Computed values

I in I4/mmm
functional: HSE06+D3(BJ)
remark: doubtful
mean magnitude of the group velocity on the Fermi surface: 16.26 10⁵ m/s

Hf2ReRh in P4/mmm
functional: r2SCAN-L
remark: doubtful
mean magnitude of the group velocity on the Fermi surface: 4.613 10⁵ m/s